r2SCAN+rVV10 gives K₅AgO₂Se (space group P4/mmm, no. 123) (-2% uniaxial strain along [001]) (remark: doubtful) a hole effective mass m_h* harmonically averaged over directions of 2.074 m₀. GLLB-SC predicts that alpha-KrF2 (space group I4/mmm) (at 2 GPa) (remark: doubtful: the differences between the cells may be largely numerical noise or rounding) has a hole effective mass m_h* harmonically averaged over directions of 2.897 m₀. DFT-LDA gives Zn6SSe2Te3 (space group Amm2) a hole effective mass m_h* harmonically averaged over directions of 0.174 m₀. DFT (PBEsol) predicts that Lu8O8H7F (space group R3m) (at 10 GPa) has a hole effective mass m_h* harmonically averaged over directions of 1.153 m₀. r2SCAN+D3(BJ) predicts that CBr₃F₃Si (space group C2/m, no. 12) (on the lattice of CCl3F3Si) has a hole effective mass m_h* harmonically averaged over directions of 1.526 m₀. r2SCAN meta-GGA gives chalcopyrite ZnSiAs2 (space group I-42d) (+3.6% uniaxial strain along [001]) a hole effective mass m_h* harmonically averaged over directions of 0.189 m₀, a strain-induced change in total energy of 7.253 meV atom⁻¹ and a longitudinal stress in uniaxial tension (+) or compression (−) of 3.179 GPa. r2SCAN+D3(BJ) gives N (space group C2/m, no. 12) (remark: doubtful) a hole effective mass m_h* harmonically averaged over directions of 5.704 m₀. r2SCAN meta-GGA predicts that NaBiTi₂O₆ (space group R3, no. 146) has a hole effective mass m_h* harmonically averaged over directions of 2.341 m₀. HLE16 gives AuAl3In2Se8 (space group P-4) (on the lattice of AgAl3In2Se8) a hole effective mass m_h* harmonically averaged over directions of 1.345 m₀ and a median optical transition energy E_med of 5.723 eV. r2SCAN+D3(BJ) predicts that C₄H₆N₂S₂Sn (space group Pmmn, no. 59) (at 4 GPa) has a hole effective mass m_h* harmonically averaged over directions of 2.107 m₀. DFT-LDA predicts that FeC₄O₄ (space group Ibam, no. 72) (remark: doubtful) has a hole effective mass m_h* harmonically averaged over directions of 3.746 m₀. rev-vdW-DF2 predicts that SnPt₂Se₆ (space group C2/m, no. 12) (+1% uniaxial strain along [010]) (remark: doubtful: the gap is so narrow that the bands may be inverted) has a hole effective mass m_h* harmonically averaged over directions of 0.333 m₀.